DFT (r2SCAN) predicts that the (21-3) surface of Y4Zr3O12 [P-1] (ending in Y2ZrO6 over Zr, from the bulk band edges) has an electron affinity χ of 1.12 eV.
hybrid DFT (HSE06) predicts that ordered Hg0.5Zn0.5Te (001) [P-4m2, #115] (terminated by half a layer of Hg, with Te beneath, from the bulk band edges) has an electron affinity χ of 4.14 eV.
DFT (r2SCAN) gives AgGaSeS (011) [I212121, #24] (S-terminated, with Ga beneath, from the bulk band edges) an electron affinity χ of 4.75 eV.
hybrid DFT (HSE06) predicts that BiZn2VO6 (010) [P-1, #2] (O-terminated, with ZnO beneath, from the bulk band edges) has an electron affinity χ of 3.86 eV.
hybrid DFT (HSE06) gives orthorhombic perovskite LaGaO3 (001) (terminated by 2 O, with O beneath, from the bulk band edges) an electron affinity χ of 1.79 eV.
r²SCAN+rVV10 gives Ba3Al2S6 (010) [C2/c, #15] (Ba-terminated, with 2 S beneath, from the bulk band edges) an electron affinity χ of 0.63 eV.
hybrid DFT (HSE06) predicts that ordered Hg0.25Zn0.75S (100) [Pmn21, #31] (S-terminated, with 2 Zn beneath, from the bulk band edges) has an electron affinity χ of 4.18 eV.
DFT (r2SCAN) predicts that Cu2CdSiTe2S2 (110) [C2, #5] (terminated by half a layer of Cd, with Te beneath, from the bulk band edges) has an electron affinity χ of 3.68 eV.
hybrid DFT (HSE06) gives Ti2Pd2InBi (001) [I-42d, #122] (terminated by half a layer of Pd, with Ti2InBi beneath, from the bulk band edges) an electron affinity χ of 3.70 eV.
hybrid DFT (HSE06) gives WO(SO4)2 (110) [P21/c, #14] (terminated by 2 O (out of 3 O), with O, O (out of 3 O) and OS beneath, from the bulk band edges) an electron affinity χ of 4.80 eV.
DFT (r2SCAN) predicts that PbIn2S4 (101) [Pnma, #62] (S-terminated, with InS, S and PbS beneath, from the bulk band edges) has an electron affinity χ of 4.85 eV.
hybrid DFT (HSE06) gives chalcopyrite CuBSe2 (101) (Se-terminated, with B beneath, from the bulk band edges) an electron affinity χ of 3.27 eV.